Computed values

## tetragonal Ca<sub>2</sub>PdCu<sub>4</sub>Ge<sub>3</sub> [P-4m2], V<sub>Ge</sub><sup>0</sup> center (5-fold site), pure-element reservoirs, 30-atom supercell
GGA-PBEsol results
E<sub>f</sub>: 1.2 eV

## rhombohedral ordered Sc<sub>0.4</sub>Ga<sub>0.2</sub>Al<sub>0.4</sub>N [R-3m], Al<sub>Ga</sub><sup>0</sup> center, pure-element reservoirs, 40-atom supercell
r2SCAN+D3(BJ) results
E<sub>f</sub>: -2.4 eV